Computed values

According to DFT-r2SCAN, a Ga atom (neighbours O at 1.82, 1.84, 1.86 and 1.87 Å; nearest metal Zn at 2.98 Å; 1.94 Å from the defect) at an O vacancy (charge +2; the missing O was bonded to 1 In and 2 Ga; nearest metals Ga at 1.9 Å, Ga at 2.2 Å, In at 2.3 Å, Zn at 2.8 Å and Zn at 2.9 Å) in InGaZnO₄ in the amorphous state (remark: such values missed their lab check; a learned potential made the glass; the sign means little, as η is near 1) has a C_Q (e²qQ/h) of ⁷¹Ga of 10.5 MHz and an asymmetry parameter of the nuclear quadrupole interaction of 0.94.
At the LAK on r2SCAN geometries level, a Ga atom (bonded to 4 O; to 5 O without the defect; 2.23 Å from the defect) at interstitial H (charge +1; as a hydroxyl; nearest metals Ga at 2.2 Å, Ga at 2.3 Å, Ga at 2.6 Å, Ga at 2.9 Å and Ga at 2.9 Å) in Ga₂O₃ in the amorphous state (remark: such values missed their lab check; a learned potential made the glass; includes a lasting rearrangement of the glass) shows a C_Q (e²qQ/h) of ⁷¹Ga of -20.0 MHz.